DFT results

crystal  system  theory  remark  result
AlAs0.375Sb0.625/CdS0.5Se0.4375Te0.0625 on InP(110)  -  HSE06 + spin-orbit coupling  this method failed a lab check: barrier for electrons  CBO (second layer − the first layer) -0.928 eV
Fm-3m PbTe(100) on P6222 CrSi2(10-10)  -  r2SCAN+rVV10  -  minimum interfacial distance 2.62 Å
Cr3Ga/In2AsP(001) contact  -  r2SCAN  -  areal energy density of the interface 1.26 J/m²
PtSi(001) contact to Si(001) with selenium substituted for silicon at the interface  0.84×10¹⁴ per cm²  r2SCAN  an idealized interface; this method failed its lab check  E(Si site, interior of Si) − E(main interface site) 1.95 eV; energy change on moving the dopant from the main interface site to the Si lattice site in the seventh atomic layer on the Si side 1.77 eV; energy at the substitutional site in the third Si atomic layer relative to the main interface site 0.57 eV; energy at the substitutional site in the second Si atomic layer relative to the main interface site 0.14 eV; energy with respect to the main interfacial site when replacing Si in the first atomic layer of silicon 0.00 eV; interfacial interstitial energy relative to the main interface site -0.09 eV
rhombohedral B(01-12)/orthorhombic ScAlN2(010) [wurtzite (10-10)] heterojunction  -  r2SCAN+rVV10 with HSE06 band edges  -  VBO (film − the substrate) 1.81 eV; CBO (film − the substrate) -0.35 eV
PbFCl-type CaHBr(001)/cubic ScN(100) heterojunction  -  r2SCAN+rVV10 with HSE06 band edges  -  VBO (film − the substrate) -3.21 eV; CBO (film − the substrate) 1.02 eV
Pm-3m FeRh(110) on Pm-3m LaZn(110)  -  r2SCAN+rVV10  -  work of interfacial separation 3.03 J/m²; minimum interfacial distance 2.54 Å; contact potential difference (CPD) 1.55 eV
hexagonal VP(10-10) covered by delafossite PtCoO2(11-20)  -  r2SCAN+rVV10  -  work of interfacial separation 2.48 J/m²; minimum interfacial distance 1.94 Å; contact potential difference (CPD) -0.09 eV